{"formula": "Co5Y2P2", "sg": "No. 123", "case": "(001)-plane biaxial strain: -3%", "xc": "SevenNet-0 (machine-learned potential)", "cell volume per atom [Å3/atom]": 13.9}
{"formula": "In8N7Sb", "sg": "No. 115", "xc": "PBEsol", "remark": "without LO-TO splitting", "top zone-centre optical mode [1/cm]": 538}
{"formula": "In3Ag12Fe", "sg": "No. 123", "xc": "r²SCAN", "density [g/cm^3]": 9.848, "avg. NN distance r_NN [angstrom]": 2.900, "a [angstrom]": 4.170, "unit cell dimension c [angstrom]": 16.43, "mean distance between the silver site and the 12 closest atoms [angstrom]": 2.935}
{"formula": "Rh7Ti", "sg": "No. 225", "case": "(110)-plane biaxial strain: -1%", "xc": "r²SCAN+SOC", "cell volume per atom [Å3/atom]": 13.6}
{"formula": "ZnCu2CdSc4", "sg": "No. 166", "xc": "HSEsol+SOC", "calculated band-gap energy [eV]": 0.00}
{"formula": "PbCdSnTe3", "sg": "P3m1", "case": "+1.2% biaxial strain in the (0001) plane", "xc": "r²SCAN", "strain-induced change in total energy [meV/atom]": 1.815, "avg. in-plane stress (+ = tension) [GPa]": 0.770}
{"formula": "InYOTe2", "sg": "No. 129", "case": "cell parameters taken from YInOSe2", "xc": "r²SCAN", "bulk modulus B [GPa]": 59}
{"formula": "MnRhNiAl", "sg": "Pmmm", "xc": "LDA", "local orbital moment on the most magnetic species [μB]": 0.018}